The reaction O-H* + HfCp(NMe2)3 → O-Hf(C5H5)(NMe2)2* + HNMe2 (HfCp(NMe2)3 = (cyclopentadienyl)tris(dimethylamido)hafnium) at a full inhibitor layer of 1,2,4-triazole (bound by triazole + OH* → C2H2N3* + H2O; 4.2 per nm²) on amorphous HfO2 with 6.7 OH per nm² (1.19 nm² cell) was studied in optB88-vdW//r2SCAN+rVV10 (remark: not checked against measurements; a surface atom is drawn up, over an unknown barrier; one patch of a glass that a learned potential made), where its reaction energy to the adsorbed products, relative to the separated reactants equals -0.72 eV and its reaction energy from the separated reactants to the separated products equals -0.07 eV.